r²SCAN predicts that MgHf2Rh4Zn (R-3m) has a mean Bader basin volume (Mg) of 5.1 Å³, a mean Bader basin volume (Hf) of 12.5 Å³, a mean Bader basin volume (Rh) of 20.4 Å³ and a mean Bader basin volume (Zn) of 12.1 Å³. r²SCAN+rVV10 predicts that triclinic Rb₂Cd₃Sn₂S₈ (P1̄) has a mean Bader basin volume (Rb) of 29.8 Å³, a mean Bader basin volume (Cd) of 19.6 Å³, a mean Bader basin volume (Sn) of 18.0 Å³ and a mean Bader basin volume (S) of 32.6 Å³. r²SCAN+U predicts that monoclinic MnAs₂O₇ (P2₁) has a mean Bader basin volume (Mn) of 6.6 Å³, a mean Bader basin volume (As) of 7.7 Å³ and a mean Bader basin volume (O) of 15.2 Å³. r²SCAN gives rhombohedral In(OH)₃ (R3̄) a mean Bader basin volume (In) of 11.8 Å³, a mean Bader basin volume (O) of 15.2 Å³ and a mean Bader basin volume (H) of 1.7 Å³.